Calculated properties

With DFT-PBEsol, we obtain for Fe$_{5}$Co$_{3}$PtNi [P4mm, no. 99] a lattice constant a of 2.687 Å, a lattice constant c of 15.85 Å, a density of 10.30 g/cm³, a mean distance to the nearest neighbour of 2.442 Å, a shortest distance from Pt to its first shell of neighbours of 2.659 Å and a longest distance from Pt to its first shell of neighbours of 2.687 Å.
With DSH, we obtain for ordered Mg$_{0.5}$Cd$_{0.5}$Sn$_{2}$O$_{3}$ [Pm, no. 6] ((001)-plane biaxial strain: +2%) a theoretical band gap of 1.15 eV.